DFT results

Ba2ScAsO6 [Fm-3m] by r2SCAN meta-GGA -> elastic constant (C11) 278 GPa, elastic constant (C12) 104 GPa, elastic constant (C44) 122 GPa
Ba<sub>2</sub>GaAl<sub>4</sub>Si<sub>3</sub> [P-4m2, #115] by r2SCAN meta-GGA (remark: metallic, and in good metals electrons carry most of the heat) -> bulk over shear modulus 1.73, longitudinal sound speed 5.15 km/s, transverse sound speed 2.94 km/s, mean sound speed 3.27 km/s, Debye temperature 347 K, minimum lattice thermal conductivity 0.78 W/(m K)